Co (space group Fm-3m), C_i-O_i defect pair, supercell of 108 sites, d(C–O) = 4.31 Å, no host neighbors in common, CN(C–Co) = 6, CN(O–Co) = 6 by r2SCAN -> V_rel(pair) − ΣV_rel(isolated defects) 0.1 Å³, maximum host-atom displacement 0.17 Å, Bader charge on C -0.95 e, d_min(C-Co) 1.86 Å, Bader charge on O -1.16 e, d_min(O-Co) 1.92 Å
gaseous Nb(O)HEt2⁺, doublet, rearranged, cation of: diethylhydridooxoniobium by ωB97X-D3(BJ) -> Hirshfeld charge of the niobium atom 0.81 e, Hirshfeld charge of the oxygen atom -0.32 e, unpaired spin population on niobium from Hirshfeld analysis 0.86, unpaired spin population on oxygen from Hirshfeld analysis -0.02
180° domain wall on the (11-20) plane in wurtzite Al0.750Lu0.250N, armchair IDB, one randomly generated alloy supercell, N = 240 sites by r2SCAN+rVV10 -> cell length a (monodomain) 3.255 Å, c_single-domain 5.099 Å
amorphous Ga2O3, O atom (neighbours Ga at 1.83 Å (which has 4 O), Ga at 1.87 Å (4 O), Ga at 1.91 Å (5 O); 3.2 Å from the defect) at an O vacancy (charge +2; the missing O was bonded to 3 Ga; nearest metals Ga at 1.8 Å, Ga at 2.1 Å, Ga at 2.4 Å, Ga at 2.8 Å and Ga at 3.3 Å), 1 eV line broadening, absolute energy scale set by the measured peak of ZnO by LAK with a full core hole on r2SCAN geometries (remark: not checked against measurements; a learned potential made the glass; the structure isn't a minimum in HSE06; includes a lasting rearrangement of the glass) -> O K-edge XANES peak cross-section (only peak) 1.19 Mb
zinc-blende GaAs (space group F-43m), Se on As's site next to a vacancy of As, net spin 1 μB at charge +1 and 0 μB at charge 0 by r2SCAN (remark: one charge is never the lowest (negative U); one vibration describes it poorly; from an extrapolated curve; such values missed their lab check) -> mean number of phonons emitted (Huang–Rhys factor) on relaxing in charge state +1 from the charge 0 geometry 45
the aqueous cleavage of the Si-P bond of Si(OH)3-PH2 (a cluster model of phosphorus-doped silicon) by HF2⁻, 3 further explicit waters, etchant at 1 mol/L, associative path by LC-ωPBE-D3(BJ)/SMD//B3LYP-D4 (remark: this method missed its lab check; the change with temperature is unreliable) -> log10(k_Eyring/s⁻¹) per bond at 80 °C with 1 mol/L etchant 3.3
amorphous indium gallium zinc oxide with an atomic ratio of In:Ga:Zn = 2:1:1, O atom (bonded to 2 In and 1 Zn; 3.65 Å from the defect) at an O vacancy holding one H (charge -1; as H on metal; the missing O was bonded to 3 In and 1 Zn; nearest metals Zn at 1.7 Å, In at 1.9 Å, In at 2.0 Å, In at 2.4 Å and Ga at 3.7 Å) by LAK on r2SCAN geometries (remark: such values missed their lab check; a learned potential made the glass; it may ionize in a larger cell; metals trap two of the electrons, and in HSE06 such forms are almost never as stable as charge +1) -> C_Q(¹⁷O) 4.20 MHz
wurtzite AlN (space group P63mc), Mg on Al's site next to Mg on Al's site, charge 0, spin 1, about Cs symmetry, nucleus: N with 2 Al at 1.87 Å and 2 Mg at 2.02 to 2.19 Å, with the most spin by r2SCAN on HSE06 geometries (remark: in a test radical the isotropic part was over 25% off the all-electron value) -> ¹⁴N Fermi contact hyperfine constant 16.8 MHz, axial part b of the ¹⁴N hyperfine interaction (A∥ = a_iso + 2b) 15.4 MHz
H interstitial near the amorphous La2O3/amorphous HfO2 interface, host a-La2O3, depth from interface 2: 6.3 Å, bonded neighbors: 1 O at q = +1, 4 La at q = -1, Fermi level: VBM of a-La2O3, reservoir: H2 molecules by r2SCAN (remark: one site in one model; its depth differs with its charge; not checked against measurements) -> defect formation energy in charge state -1 2.31 eV
a-InGaO (In:Ga = 1:2), O atom (bonded to 3 In and 1 Ga; 2.88 Å from the defect) at an O vacancy (charge +2; the missing O was bonded to 2 Ga; nearest metals Ga at 2.2 Å, Ga at 2.7 Å, Ga at 2.9 Å, In at 3.4 Å and In at 3.5 Å) by r2SCAN (remark: such values missed their lab check; a learned potential made the glass) -> C_Q(¹⁷O) 2.59 MHz, electric field gradient asymmetry parameter 0.71
the aqueous conversion of [WF(OH)3(H2O)2] (distorted octahedral, triplet) to [WOF(OH)(H2O)3] (octahedral, singlet), balanced by liquid water by ωB97M-V/SMD//B3LYP-D4 with no outer waters (remark: not checked against measurements) -> standard Gibbs energy change at 25 °C 38.3 kJ/mol
a 6-atom Nb cluster on Cu(100), lowest form found, unreacted with the surface by r2SCAN+rVV10 (remark: this method missed its lab check) -> cluster binding energy per atom vs. separated adatoms on the surface (positive = bound) 1.81 eV, detachment energy of one atom to an isolated adatom 2.62 eV, formation energy per atom relative to the bulk metal 1.23 eV, E_bind per atom, free-atom reference (positive = stable) 5.53 eV, E_4 + E_2 − E_N (adsorbed clusters, N the total number of atoms) 1.70 eV, E_3 + E_3 − E_N (adsorbed clusters, N the total number of atoms) 2.56 eV
zinc-blende InP (space group F-43m), Pd on In's site, net spin 2 μB at charge -1 and 1 μB at charge -2 by HSE06 (remark: the spin is unsure; such values missed their lab check) -> Franck–Condon relaxation energy in charge state -1 after a vertical transition from charge state -2 0.18 eV, mean number of phonons emitted (Huang–Rhys factor) on relaxing in charge state -1 from the charge -2 geometry 13, ħΩ (charge -1, -1/-2 configuration coordinate) 12 meV, Franck–Condon relaxation energy in charge state -2 after a vertical transition from charge state -1 0.16 eV, mean number of phonons emitted (Huang–Rhys factor) on relaxing in charge state -2 from the charge -1 geometry 12, ħΩ (charge -2, -1/-2 configuration coordinate) 12 meV
CH3 adsorbed on Ru/Si-terminated CsCl-type RuSi(110) precovered with 6.2 CO per nm², slab area 0.97 × 10⁻¹⁴ cm² per cell by RPBE//rev-vdW-DF2 (remark: the same calculation in rev-vdW-DF2 missed its lab check on clean surfaces; the surface itself rearranges) -> ΔE_ads (negative for stable adsorption) -1.40 eV, coverage-induced change in adsorption energy from the clean surface (positive if weaker) -0.06 eV
a-GaZnO (Ga:Zn = 2:1), O atom (bonded to 2 Ga and 1 Zn at 1.83 to 1.98 Å) (the higher in coupling of 2 such), quenched structure 8, no defects by r2SCAN (remark: such values missed their lab check; a learned potential made the glass) -> C_Q(¹⁷O) 5.48 MHz, electric field gradient asymmetry parameter 0.69
(0001)-oriented GaN with OH (θ = 0.75) and H2O (θ = 0.25) preadsorbed on separate top Ga atoms, plus HF adsorbed at an areal density of 5.7 × 10¹⁴ cm⁻², removal of one surface atom as NH3(g), periodic surface cell, 1.05 nm² in area by RPBE//r2SCAN+rVV10 (remark: not checked against measurements; a rebuilt layer, which a real surface needn't reach; an upper bound; the polar slab has an unscreened field; the starting surface has a lower form) -> E_removal (easiest site found, any ligands from the surface) 0.90 eV
an O vacancy with added H near the interface of monoclinic HfO2(001) on amorphous SiO2, 6.2 Å into the amorphous SiO2 from interface 1 by r2SCAN (remark: one site in one model; the passivant doesn't stay bonded at the defect; this method missed its lab check) -> O–H separation at charge state +3 0.982 Å, ω_e of the O-H stretch, charge state +3 3442 cm-1, anharmonic O-H stretch wavenumber, charge state +3 3190 cm-1, harmonic O-D bond-stretching wavenumber, charge state q = +3 2506 cm-1, O-D stretch frequency including anharmonicity, defect charge +3 2373 cm-1
baddeleyite-type HfO2, hydrogen interstitial paired with barium substituting for hafnium, spin-polarized, total moment 1 μB at charge state -2 and 0 μB at charge state -3 by HSE06 (remark: one charge is never the lowest (negative U); such values missed their lab check) -> Franck–Condon relaxation energy in charge state -2 after a vertical transition from charge state -3 1.42 eV, mean number of phonons emitted (Huang–Rhys factor) on relaxing in charge state -2 from the charge -3 geometry 47, ħΩ (charge -2, -2/-3 configuration coordinate) 26 meV, Franck–Condon relaxation energy in charge state -3 after a vertical transition from charge state -2 1.99 eV, mean number of phonons emitted (Huang–Rhys factor) on relaxing in charge state -3 from the charge -2 geometry 61, ħΩ (charge -3, -2/-3 configuration coordinate) 30 meV
shorted FeCAP made of (001)-oriented Pca21 Hf0.5Zr0.5O2 and Ti(0001) electrodes, abrupt monodomain MFM stack, ordered alloy of 8 cation layers, hcp Ti strained to the ferroelectric's lattice, P with respect to cubic fluorite by PBEsol on r2SCAN+rVV10 geometries (remark: not checked against measurements; the film became distorted at an interface) -> out-of-plane electric field E_z inside the film (negative if antiparallel to P) -2.7 MV/cm
amorphous indium gallium zinc oxide with an atomic ratio of In:Ga:Zn = 2:1:3, O atom (bonded to 1 In and 2 Zn at 1.87 to 2.05 Å), quenched structure 7, no defects by r2SCAN (remark: such values missed their lab check; a learned potential made the glass) -> C_Q(¹⁷O) 5.56 MHz, electric field gradient asymmetry parameter 0.46
amorphous Ga-Zn oxide (Ga:Zn = 1:1), O atom (bonded to 2 Ga and 1 Zn at 1.83 to 1.94 Å), defect-free, quenched sample 4 by r2SCAN (remark: such values missed their lab check; a learned potential made the glass) -> C_Q(¹⁷O) 4.95 MHz, electric field gradient asymmetry parameter 0.26
single Al adatom on Si(100)-(2×1), with one OH and one H on each dimer, and every OH on the same side of the row by transition-state theory on PBEsol with r2SCAN+rVV10's prefactor (remark: the same calculation in r2SCAN+rVV10 missed its lab check on barriers; the adatom is only metastable, as it can react with the surface; the search for paths was incomplete) -> Γ_hop per path in the easiest direction at 25 °C 930000 s⁻¹, Γ_hop per path in the easiest direction at 100 °C 2.3e+07 s⁻¹, Γ_hop per path in the easiest direction at 250 °C 8.9e+08 s⁻¹, Γ_hop per path in the easiest direction at 400 °C 6.7e+09 s⁻¹
Cl on O's site in amorphous In-Zn oxide (In:Zn = 2:1) by r2SCAN (remark: a learned potential made the glass; not checked against measurements) -> intersite standard deviation of the energy change on filling the oxygen vacancy (per ½Cl2 consumed, vacant site charge +2, filled site charge +1, ε_F at the CBM) 1.11 eV
Pca2₁ HfO2 with Ba on 6.25% and Mo on 6.25% of the cation sites, fully relaxed, one Hf28Ba2Mo2O64 SQS, uniform switching through the tetragonal P4_2/nmc structure by LDA (remark: the same calculation in r2SCAN+rVV10 missed its lab check; the tetragonal structure is distorted; real films switch at far lower fields) -> intrinsic E_c from the steepest slope of the path (forward) 10.6 MV/cm, theoretical intrinsic coercivity from the steepest slope of the polarization-reversal path, backward 11.7 MV/cm
near-interface V_Al, SiO2 on the polar faces of Al0.25Ga0.75N, 3.1 Å into the Al0.25Ga0.75N from interface 1, the metal face, (0001), of Al0.25Ga0.75N against SiO2, at a site bonded to 4 N, Fermi level at the VBM of Al0.25Ga0.75N, against fcc Al by r2SCAN (remark: one site in one model; the defect moves or rebonds away from this site; not converged with the cell's size; not checked against measurements) -> defect formation energy in charge state +3 8.09 eV
adsorbate-free cubic-phase TaN(100) with structural distortion, C atom (bonded to H, 2 C and Mg, and to Ta of the surface; C-C 1.42 to 1.43 Å, C-Mg 2.38 Å, C-surface Ta 2.81 Å) of intact adsorbed MgCp2, surface coverage 0.65 nm⁻² by PBEsol ΔSCF on r2SCAN+rVV10 geometries (remark: not checked against measurements; the thin slab distorts; the surface is metastable, as it has a lower form; partly dissociated, with a bond stretched by over 18%; the slab is probably too thin, so it may be 0.4 eV off) -> core-level C 1s binding-energy shift (relative to C bonded to H, 2 C and Mg in gaseous MgCp2, after adding the adsorbate-free surface's work function) -1.50 eV
hydroxylated wurtzite ZnO(0001), with 5.6 bridging OH per nm², ordered monolayer of the silanetriol C10H7F17O3Si (O-H* + R-Si(OH)3 → O-Si(OH)2R* + H2O, R = 1H,1H,2H,2H-perfluorodecyl), coverage 2.22 molecules nm⁻², 2 per surface cell by rev-vdW-DF2 (remark: this kind of calculation missed its lab check; the polar slab has an unscreened field; such changes were mostly too negative; the silanes aren't cross-linked; protons moved, so the layer isn't quite the equation's product; includes a rearrangement of the surface) -> WF shift vs. uncoated substrate (flat-band vacuum-level step) 2.46 eV
amorphous In-Ga oxide (In:Ga = 1:1), O atom (bonded to 1 In and 2 Ga; 3.94 Å from the defect) at interstitial H (charge -1; as H on metal; nearest metals Ga at 1.5 Å, Ga at 1.7 Å, Ga at 2.9 Å, In at 3.0 Å and In at 3.3 Å) by LAK on r2SCAN geometries (remark: such values missed their lab check; a learned potential made the glass; usually not the lowest form at this charge; the sign means little, as η is near 1) -> C_Q(¹⁷O) -5.17 MHz
clean 4H-SiC(11-20) after uptake of 7.5 HF/nm², periodic surface cell, 1.07 nm² in area by r2SCAN+rVV10 -> number of broken back bonds per cell 0
Si2CN4 (space group Aea2), ruthenium substituting for silicon by r2SCAN with HSE06 band edges -> E_ZPL (hole capture, initial charge -1) 2.93 eV, structural relaxation energy after a defect of charge -1 captures a hole 1.00 eV, ⟨ħω⟩ (h⁺ capture, initial q = -1) 79 meV, classical NMP hole-capture barrier (initial charge state -1) 0.92 eV, full width at half maximum of the emission band at room temperature for hole capture at charge -1 0.69 eV
m-HfO2(010) clad between Pt(111) electrode layers, Hf atom (bonded to 6 O at 1.98 to 2.69 Å and 1 F at 2.13 Å; bonded to the added F; 3.0 Å into the monoclinic HfO2(010) from the electrode's outer plane) at interstitial F (1.9 Å into the monoclinic HfO2(010) from the electrode's outer plane) in a stack by LAK ΔSCF on r2SCAN geometries (remark: atoms' shifts narrowly missed their lab check; one small model of the interface; the frozen core made Hf's shifts 21% too large in test molecules) -> ΔE_B(Hf 4f) relative to the same atom in the defect-free system 0.14 eV
hydroxylated (001) surface of anatase TiO2 with 4.7 terminal OH groups per nm², intact adsorbed HexSH, surface coverage 0.78 nm⁻² by r2SCAN on r2SCAN+rVV10 geometries (remark: the real surface's full reconstruction is left out) -> ΔVL on adsorption with respect to the adsorbate-free substrate -0.58 eV